First-principles data

Hf-doped SrTiO3 perovskite (1 Hf replacing Ti per 4 f.u.), P1 phase, epitaxially strained in the (001) plane to match SrMoO3 by r²SCAN+rVV10 (remark: not checked against measurements; for one orientation of the dopants) => calculated band gap 2.76 eV
S substituting for Al at the Σ11 (113)[1-10] symmetric tilt grain boundary in L12 Al3Sc, substituting for Al 2.5 Å from the boundary plane, one solute atom per 1.11 nm² by DFT-r2SCAN (remark: not checked against measurements) => segregation energy from a substitutional site in bulk Al3Sc (negative if bound) -0.45 eV
2H-MoS2 (P63/mmc) with As on 2.08% of the S sites (7.7×10²⁰ cm⁻³), bulk layered crystal, periodic array of neutral dopants, at the undoped r2SCAN+rVV10 lattice, no spin-orbit coupling by LAK on r²SCAN+rVV10 geometries (remark: not checked against measurements) => number of free holes per dopant 1
gaseous TaO(OMe), name: methoxooxotantalum by ωB97X-D3(BJ) => zero-point energy 1.220 eV, lowest harmonic wavenumber 82 cm-1, highest harmonic wavenumber 3153 cm-1
monoclinic HfO2 [P21/c], interstitial O, net spin 1 μB at charge -1 and 0 μB at charge -2 by DD-r²SCAN (remark: one charge is never the lowest (negative U); the host also self-traps holes; such barriers missed their lab check, and real ones can be far lower) => Marcus capture barrier (hole capture at charge -2) 0.09 eV
pristine NiAl (110) facet, surface Al atom (bonded to 6 Ni and 4 Al, and to I of the adsorbate; 0.1 Å above the adsorbate-free surface's top heavy atom; one of 2 alike) beside intact adsorbed TiI4, surface concentration Γ = 1.08 nm⁻² by r²SCAN on r²SCAN+rVV10 geometries (remark: at best metastable, as a reacted form is lower) => Bader charge of Al (ground state) 1.63 e, Bader charge of Al (with the core hole, counting its charge) 0.03 e
reaction Pt(CH3)3(Cp)* → Pt(CH3)2(Cp)* + CH3* on Si-terminated PtSi(011) (axes b < a < c) by harmonic transition-state theory on RPBE//rev-vdW-DF2 (remark: the reactant is unbound in this method, so this means little) => log10 of the forward rate constant in s⁻¹ (200 °C) 7.0, log10 of the forward rate constant in s⁻¹ (300 °C) 7.9, log10 of the forward rate constant in s⁻¹ (400 °C) 8.6
gas-phase dissociation RhCp(CO)(NMe3)⁻ → RhCp(NMe3)⁻ + CO by ωB97M-V//ωB97X-D3(BJ) (remark: not checked against measurements; the double hybrid and the other functionals disagree; a ground state's spin is unsure) => dissociation energy at 0 K 2.21 eV
gas-phase reaction Hf(N(CH3)2)3Cp → Hf(CH3NCH2)(N(CH3)2)Cp + HN(CH3)2 by optB88-vdW//PBE0-D3(BJ) (remark: the same calculation in ωB97M-V missed its lab check on main-group barriers; the saddle lies below the separated products) => activation enthalpy at 298 K (one step) 127.7 kJ/mol
TiSi [Pnma], Ge on Si's site by DFT-r2SCAN => relaxation volume (192-site supercell) 2.4 Å³, distance from the defect atom to the nearest Si atom 2.45 Å, Bader charge of the Ge defect atom -1.30 e
ZnGaInO4 [P2/m, #10], Ga vacancy, ordered cations, spin moment of 0 μB in the -1 charge state and 1 μB in the -2 charge state, with the -1 state in a metastable geometry by DFT-r2SCAN (remark: one charge is never the lowest (negative U); the same atoms are lower as another defect; a lower electronic state was found; less sure for a partly filled level; such values missed their lab check) => emission width at 0 K (electron capture at charge -1) 0.33 eV
bare Ir(111), surface Ir atom (bonded to 9 Ir, and to Si of the adsorbate; 0.1 Å above the adsorbate-free surface's top heavy atom; one of 2 alike) beside the adsorbed product of the step SiMe3* → SiMe2* + Me* (earlier: SiMe3(NMe2) dissociates at its bond to NMe2), coverage 0.98 per nm² by r²SCAN on r²SCAN+rVV10 geometries (remark: the product may have lower forms) => Bader charge of Ir (ground state) -0.47 e, Bader charge of Ir (with the core hole, counting its charge) -0.58 e
a free-standing (010) film of 6 cation layers cut from monoclinic (P21/c) ZrO2, with 1 × (O replaced by 2 Cl) on each face per 27 Å² cell by r²SCAN+rVV10 (remark: not checked against measurements; the k-mesh can miss a band edge) => ionisation energy (mean of both faces) 7.89 eV, electron affinity (mean of both faces) 4.45 eV, calculated band gap (counting any surface states) 3.44 eV
bare Rh(111), F atom (bonded to Ta, and to Rh of the surface; one of 2 alike) of intact adsorbed TaF5, coverage 1.01 per nm² by RPBE ΔSCF on r²SCAN+rVV10 geometries (remark: not checked against measurements) => core-level F 1s binding-energy shift (relative to F bonded to Ta in gaseous TaF5, 1.84 Å from its heavy neighbour, after adding the adsorbate-free surface's work function) -4.25 eV
[ZnI(H2O)5]⁺(aq), geometry: octahedral, multiplicity: 1 by B3LYP-D4/C-PCM with no outer waters => bond length from Zn to I 2.703 Å, shortest bond length from Zn to water 2.157 Å, longest bond length from Zn to water 2.172 Å
clean Si(001)-2×1, band of the Si-H stretch of SiH3 bonded to Si (the lower in wavenumber of 2 such; one mode per cell) at the reacting site after the step Si2H6(g) → Si2H5* + H* (at the two atoms of one dimer (bare Si and bare C)), 2.4 nm² cell by r²SCAN+rVV10 (remark: the product may have lower forms) => mean length of the stretching bonds 1.501 Å, Cartesian force constant between the bond's two atoms (along the bond) 14.5 eV/Å²